Computed values

[r²SCAN+rVV10] tetragonal Pb₂GeI₂Cl₄ [#139]: magnetic moment = 0.00 μB per atom
[r²SCAN+rVV10] monoclinic Sn₂SiS₄ [#4] (remark: without LO-TO splitting): highest zone-center phonon = 545 cm⁻¹
[DFT-r2SCAN] trigonal SrCd₂Sb₂ [#164]: electronic permittivity by r2SCAN = 12.93
[DFT-r2SCAN] tetragonal Sm₂VO₄(PO₄) [#119]: lattice thermal conductivity in its best direction at 300 K by the Boltzmann equation in r2SCAN = 9.65 W/(m K), free path beyond which half of the heat is carried at 300 K by the Boltzmann equation in r2SCAN = 44.0 nm, mean lattice thermal conductivity with one isotope of each element at 300 K by the Boltzmann equation in r2SCAN = 8.18 W/(m K), share of the heat-carrying phonons' scattering that is by four-phonon collisions at 300 K by the Boltzmann equation in r2SCAN = 5 %
[DFT-HSE06] cubic La₄C₃ [#220]: calculated least direct gap = 0.87 eV, density = 6.38 g/cm³
[DFT-r2SCAN] KMgCl3 [P4/mbm]: volume = 24.1 Å³ per atom
[DFT-r2SCAN] orthorhombic Bi₂GaReO₈ [#38]: magnetic moment = 0.00 μB per atom
[DFT-r2SCAN] orthorhombic Li₄AuN [#51]: density = 4.73 g/cm³, energy above competing phases = 73 meV/atom, cohesive energy = 2.82 eV/atom, states at Fermi level = 0.02 per eV per atom